Relaxed structures from a DFT study of the reaction Ge-H* + SiCl4 → Ge-Cl* + SiHCl3 (ligand's swap with surface hydrogen) on Ge(100)-(2×1), with one H on each dimer atom

They can include metastable forms and reference structures, such as a clean host or a free molecule. Learned potentials proposed many of the starting structures, and made any amorphous part.

A slab (Cl4Ge56H24Si), relaxed in r2SCAN+rVV10 with the first 32 atoms held:
85
Lattice="11.3135 0 0 0 11.3135 0 0 0 27.5" pbc="T T F"
H 3.677 0.849 6.007
H 9.331 0.846 6
H 4.808 1.98 6.007
H 10.467 1.982 6
H 0.846 3.674 6
H 6.505 3.677 6.007
H 1.982 4.811 6
H 7.637 4.808 6.007
H 3.674 6.503 6
H 9.334 6.505 6.007
H 4.811 7.639 6
H 10.465 7.637 6.007
H 0.849 9.334 6.007
H 6.503 9.331 6
H 1.98 10.465 6.007
H 7.639 10.467 6
Ge 2.828 0 6.937
Ge 8.485 0 6.937
Ge 0 2.828 6.937
Ge 5.657 2.828 6.937
Ge 2.828 5.657 6.937
Ge 8.485 5.657 6.937
Ge 0 8.485 6.937
Ge 5.657 8.485 6.937
Ge 1.414 1.414 8.352
Ge 7.071 1.414 8.352
Ge 4.243 4.243 8.352
Ge 9.899 4.243 8.352
Ge 1.414 7.071 8.352
Ge 7.071 7.071 8.352
Ge 4.243 9.899 8.352
Ge 9.899 9.899 8.352
Ge 11.29 0.021 9.756
Ge 2.807 2.849 9.758
Ge 8.506 2.805 9.756
Ge 0.021 5.636 9.758
Ge 5.636 5.68 9.757
Ge 2.852 8.464 9.757
Ge 8.463 8.508 9.759
Ge 5.68 11.291 9.759
Ge 4.243 1.413 11.086
Ge 7.071 4.242 11.081
Ge 9.899 7.072 11.086
Ge 1.414 9.899 11.081
Ge 9.892 1.407 11.251
Ge 1.414 4.243 11.251
Ge 4.25 7.079 11.251
Ge 7.071 9.899 11.259
Ge 5.66 2.828 12.445
Ge 8.482 5.656 12.445
Ge 0.001 8.488 12.445
Ge 2.828 11.31 12.445
Ge 11.307 2.821 12.699
Ge 2.836 5.664 12.699
Ge 5.661 8.489 12.726
Ge 8.481 11.309 12.726
Ge 1.484 1.331 13.989
Ge 6.983 1.498 14.014
Ge 4.326 4.172 13.989
Ge 9.817 4.313 13.989
Ge 7.159 6.987 14.014
Ge 1.344 7.154 13.989
Ge 9.984 9.812 14.014
Ge 4.158 9.987 14.015
Ge 3.333 2.324 15.236
Ge 10.81 6.161 15.236
Ge 5.09 0.567 15.253
Ge 7.956 3.362 15.263
Ge 6.187 5.122 15.264
Ge 9.053 7.918 15.253
Ge 2.294 9.015 15.265
Ge 0.534 10.784 15.265
H 5.405 0.253 16.72
H 2.96 2.697 16.681
H 8.342 2.994 16.707
H 5.802 5.489 16.708
H 11.183 5.788 16.681
H 8.739 8.233 16.72
H 2.661 8.63 16.708
H 0.166 11.168 16.708
Cl 5.883 8.712 17.512
Cl 8.245 11.074 17.547
Si 7.054 9.887 18.677
Cl 8.211 8.712 19.847
Cl 5.874 11.049 19.837

A slab (Cl4Ge56H24Si), relaxed in r2SCAN+rVV10 with the first 32 atoms held:
85
Lattice="11.3135 0 0 0 11.3135 0 0 0 27.5" pbc="T T F"
H 3.677 0.849 6.007
H 9.331 0.846 6
H 4.808 1.98 6.007
H 10.467 1.982 6
H 0.846 3.674 6
H 6.505 3.677 6.007
H 1.982 4.811 6
H 7.637 4.808 6.007
H 3.674 6.503 6
H 9.334 6.505 6.007
H 4.811 7.639 6
H 10.465 7.637 6.007
H 0.849 9.334 6.007
H 6.503 9.331 6
H 1.98 10.465 6.007
H 7.639 10.467 6
Ge 2.828 0 6.937
Ge 8.485 0 6.937
Ge 0 2.828 6.937
Ge 5.657 2.828 6.937
Ge 2.828 5.657 6.937
Ge 8.485 5.657 6.937
Ge 0 8.485 6.937
Ge 5.657 8.485 6.937
Ge 1.414 1.414 8.352
Ge 7.071 1.414 8.352
Ge 4.243 4.243 8.352
Ge 9.899 4.243 8.352
Ge 1.414 7.071 8.352
Ge 7.071 7.071 8.352
Ge 4.243 9.899 8.352
Ge 9.899 9.899 8.352
Ge 11.29 0.021 9.759
Ge 8.507 2.803 9.756
Ge 2.807 2.851 9.758
Ge 0.022 5.638 9.758
Ge 5.634 5.678 9.758
Ge 2.848 8.463 9.758
Ge 8.464 8.508 9.759
Ge 5.682 11.291 9.756
Ge 4.248 1.414 11.08
Ge 7.07 4.237 11.08
Ge 9.902 7.075 11.086
Ge 1.411 9.897 11.086
Ge 9.897 1.412 11.255
Ge 1.413 4.245 11.252
Ge 4.24 7.072 11.252
Ge 7.074 9.902 11.255
Ge 5.659 2.825 12.449
Ge 8.487 5.651 12.434
Ge 2.835 11.311 12.435
Ge 11.307 8.492 12.459
Ge 8.485 0.001 12.724
Ge -0.001 2.829 12.708
Ge 2.825 5.659 12.714
Ge 5.655 8.487 12.706
Ge 1.502 1.332 13.982
Ge 6.988 1.497 14.018
Ge 4.323 4.161 14
Ge 9.817 4.325 13.999
Ge 7.152 6.984 13.98
Ge 1.33 7.156 14.009
Ge 9.98 9.823 14.03
Ge 4.162 9.983 13.999
Ge 5.115 0.532 15.266
Ge 3.353 2.298 15.254
Ge 7.951 3.372 15.262
Ge 6.185 5.133 15.252
Ge 10.778 6.187 15.264
Ge 9.004 7.939 15.252
Ge 2.301 9.02 15.262
Ge 0.551 10.795 15.259
H 5.468 0.15 16.713
H 2.965 2.673 16.695
H 8.331 3.018 16.71
H 5.811 5.519 16.694
H 11.146 5.81 16.71
H 8.572 8.263 16.689
H 2.681 8.648 16.707
H 0.228 11.219 16.698
Cl 8.587 0.008 17.471
Cl 10.704 9.096 18.745
Si 9.056 10.217 19.101
Cl 7.501 9.008 19.553
Cl 9.426 0.151 20.648

A slab (Cl4Ge56H24Si), relaxed in r2SCAN+rVV10 with the first 32 atoms held:
85
Lattice="11.3135 0 0 0 11.3135 0 0 0 27.5" pbc="T T F"
H 3.677 0.848 6.007
H 9.331 0.846 6
H 4.808 1.98 6.007
H 10.467 1.982 6
H 0.846 3.674 6
H 6.505 3.677 6.007
H 1.982 4.811 6
H 7.637 4.808 6.007
H 3.674 6.503 6
H 9.334 6.505 6.007
H 4.811 7.639 6
H 10.465 7.637 6.007
H 0.848 9.334 6.007
H 6.503 9.331 6
H 1.98 10.465 6.007
H 7.639 10.467 6
Ge 2.828 0 6.937
Ge 8.485 0 6.937
Ge 0 2.828 6.937
Ge 5.657 2.828 6.937
Ge 2.828 5.657 6.937
Ge 8.485 5.657 6.937
Ge 0 8.485 6.937
Ge 5.657 8.485 6.937
Ge 1.414 1.414 8.352
Ge 7.071 1.414 8.352
Ge 4.243 4.243 8.352
Ge 9.899 4.243 8.352
Ge 1.414 7.071 8.352
Ge 7.071 7.071 8.352
Ge 4.243 9.899 8.352
Ge 9.899 9.899 8.352
Ge 11.29 0.021 9.757
Ge 2.807 2.85 9.758
Ge 8.506 2.805 9.757
Ge 0.021 5.636 9.758
Ge 5.636 5.68 9.757
Ge 2.852 8.464 9.757
Ge 8.462 8.508 9.76
Ge 5.68 11.291 9.76
Ge 4.243 1.413 11.085
Ge 7.071 4.242 11.081
Ge 9.899 7.072 11.086
Ge 1.414 9.899 11.08
Ge 9.892 1.406 11.251
Ge 1.414 4.243 11.251
Ge 4.25 7.079 11.252
Ge 7.071 9.899 11.259
Ge 5.66 2.829 12.444
Ge 8.482 5.656 12.444
Ge 0.001 8.488 12.444
Ge 2.828 11.31 12.444
Ge 11.307 2.821 12.698
Ge 2.836 5.664 12.699
Ge 5.661 8.489 12.726
Ge 8.481 11.309 12.726
Ge 1.484 1.331 13.988
Ge 6.983 1.499 14.014
Ge 4.326 4.172 13.988
Ge 9.817 4.313 13.988
Ge 7.159 6.987 14.014
Ge 1.345 7.154 13.989
Ge 9.984 9.812 14.014
Ge 4.158 9.987 14.014
Ge 3.332 2.325 15.235
Ge 10.81 6.161 15.235
Ge 5.089 0.568 15.253
Ge 7.956 3.363 15.263
Ge 6.186 5.123 15.264
Ge 9.053 7.918 15.253
Ge 2.295 9.015 15.264
Ge 0.534 10.784 15.265
H 5.403 0.253 16.72
H 2.959 2.697 16.68
H 8.342 2.996 16.707
H 5.802 5.489 16.708
H 11.184 5.788 16.68
H 8.739 8.232 16.72
H 2.662 8.63 16.708
H 0.167 11.168 16.708
Cl 5.891 8.717 17.531
Cl 8.251 11.081 17.533
Si 7.069 9.9 18.681
Cl 8.237 8.733 19.848
Cl 5.898 11.068 19.843
